Computed values

According to DD-r2SCAN, an oxygen vacancy (V(O)) in sapphire (Al2O3) (net spin 1 μB at charge -1 and 0 μB at charge -2) (remark: one charge is never the lowest (negative U); a lower electronic state was found; such barriers missed their lab check, and real ones can be far lower) has a classical capture barrier from the configuration-coordinate curves (electron capture at charge -1) of 0.05 eV and a Marcus capture barrier (electron capture at charge -1) of 0.04 eV.

At the DD-r2SCAN level, interstitial Au in 4H-SiC (space group P63mc) (net spin 1 μB at charge 0 and 0 μB at charge -1, in a metastable form at charge 0) (remark: one charge is never the lowest (negative U); from an extrapolated curve; such barriers missed their lab check, and real ones can be far lower) shows a classical capture barrier from the configuration-coordinate curves (hole capture at charge -1) of 2.36 eV.

According to r²SCAN, a manganese-on-silicon substitution (Mn(Si)) in zincblende Si0.5Ge0.5 (an ordered alloy, net spin 4 μB at charge -1 and 5 μB at charge -2) (remark: such barriers missed their lab check, and real ones can be far lower) has a classical capture barrier from the configuration-coordinate curves (electron capture at charge -1) of 0.02 eV, a Marcus capture barrier (electron capture at charge -1) of 0.02 eV and a Marcus capture barrier (hole capture at charge -2) of 1.23 eV.

At the r²SCAN level, a silicon antisite on the nitrogen site (Si(N)) in beta-Si3N4 (on the N site with 3 Si neighbours at a mean 1.73 Å, net spin 1 μB at charge +2 and 0 μB at charge +1) (remark: one charge would lose its carrier to a band; such barriers missed their lab check, and real ones can be far lower) shows a classical capture barrier from the configuration-coordinate curves (hole capture at charge +1) of 0.32 eV.

At the DD-r2SCAN level, interstitial Pt in wurtzite GaN (space group P63mc) (net spin 0 μB at charge +2 and 1 μB at charge +1) (remark: a lower electronic state was found; such barriers missed their lab check, and real ones can be far lower) shows a classical capture barrier from the configuration-coordinate curves (hole capture at charge +1) of 0.02 eV and a Marcus capture barrier (hole capture at charge +1) of 0.00 eV.

At the DD-r2SCAN level, cobalt at an interstitial site (Co(i)) in monoclinic HfO2 (space group P21/c) (net spin 0 μB at charge -1 and 1 μB at charge -2) (remark: one charge is never the lowest (negative U); the carrier changes its orbital on the way; one vibration describes it poorly; from an extrapolated curve; such barriers missed their lab check, and real ones can be far lower) shows a classical capture barrier from the configuration-coordinate curves (electron capture at charge -1) of 0.19 eV and a Marcus capture barrier (electron capture at charge -1) of 0.18 eV.

According to r²SCAN, substitutional oxygen (O(Ge)) in diamond-cubic Ge (net spin 0 μB at charge 0 and 1 μB at charge -1) (remark: it has rearranged away from the named sites; depends on the cell's size; from an extrapolated curve; such barriers missed their lab check, and real ones can be far lower) has a classical capture barrier from the configuration-coordinate curves (electron capture at charge 0) of 0.16 eV and a classical capture barrier from the configuration-coordinate curves (hole capture at charge -1) of 0.04 eV.

At the HISS level, nitrogen at an interstitial site (N(i)) in Ga1 In1 O4 Zn1 (space group P2/m) (with its cations ordered, net spin 1 μB at charge +2 and 2 μB at charge +1, in a metastable form at charge +2) (remark: one charge is never the lowest (negative U); the carrier changes its orbital on the way; from an extrapolated curve; such barriers missed their lab check, and real ones can be far lower) shows a classical capture barrier from the configuration-coordinate curves (hole capture at charge +1) of 0.09 eV.

According to HISS, a tellurium-vacancy complex (Te(Si)–V(Si)) in Si-I (net spin 1 μB at charge -1 and 0 μB at charge -2) (remark: it has rearranged away from the named sites; one vibration describes it poorly; the carrier changes its orbital on the way; such barriers missed their lab check, and real ones can be far lower) has a classical capture barrier from the configuration-coordinate curves (electron capture at charge -1) of 0.09 eV, a Marcus capture barrier (electron capture at charge -1) of 0.07 eV and a Marcus capture barrier (hole capture at charge -2) of 0.84 eV.

According to HSE06, interstitial Ir in alpha-quartz SiO2 (space group P3221) (net spin 2 μB at charge +1 and 1 μB at charge 0, in a metastable form at charge +1) (remark: from an extrapolated curve; such barriers missed their lab check, and real ones can be far lower) has a classical capture barrier from the configuration-coordinate curves (hole capture at charge 0) of 2.08 eV.

At the HSE06 level, an oxygen vacancy (V(O)) in beta-Ga2O3 (space group C2/m) (on the O site with 4 Ga neighbours at a mean 2.01 Å, net spin 0 μB at charge +2 and 1 μB at charge +1, in a metastable form at charge +1) (remark: one charge is never the lowest (negative U); the host also self-traps holes; such barriers missed their lab check, and real ones can be far lower) shows a classical capture barrier from the configuration-coordinate curves (hole capture at charge +1) of 1.51 eV.

At the HSE06 level, a nickel-on-indium substitution (Ni(In)) in bixbyite In2O3 (space group Ia-3) (on the In site with 6 O neighbours at a mean 2.18 Å, net spin 1 μB at charge 0 and 2 μB at charge -1) (remark: such barriers missed their lab check, and real ones can be far lower) shows a classical capture barrier from the configuration-coordinate curves (electron capture at charge 0) of 0.00 eV and a Marcus capture barrier (electron capture at charge 0) of 0.00 eV.

At the DD-r2SCAN level, a gold-on-gallium substitution (Au(Ga)) in zincblende GaP (net spin 3 μB at charge +1 and 2 μB at charge 0) (remark: the spin is unsure; such barriers missed their lab check, and real ones can be far lower) shows a classical capture barrier from the configuration-coordinate curves (hole capture at charge 0) of 0.00 eV and a Marcus capture barrier (hole capture at charge 0) of 0.00 eV.

According to r²SCAN, Re on Zr's site in monoclinic ZrO2 (space group P21/c) (net spin 1 μB at charge +2 and 2 μB at charge +1) (remark: the host also self-traps holes; such barriers missed their lab check, and real ones can be far lower) has a classical capture barrier from the configuration-coordinate curves (hole capture at charge +1) of 0.13 eV and a Marcus capture barrier (hole capture at charge +1) of 0.10 eV.

According to r²SCAN, N on Al's site in wurtzite AlN (space group P63mc) (net spin 1 μB at charge +1 and 0 μB at charge 0) (remark: the carrier changes its orbital on the way; one vibration describes it poorly; from an extrapolated curve; such barriers missed their lab check, and real ones can be far lower) has a classical capture barrier from the configuration-coordinate curves (hole capture at charge 0) of 0.00 eV.

According to r²SCAN, a vacancy of Hf in HfSiO4 (space group I41/amd) (net spin 1 μB at charge +1 and 0 μB at charge 0) (remark: from an extrapolated curve; such barriers missed their lab check, and real ones can be far lower) has a classical capture barrier from the configuration-coordinate curves (hole capture at charge 0) of 0.09 eV and a Marcus capture barrier (hole capture at charge 0) of 0.14 eV.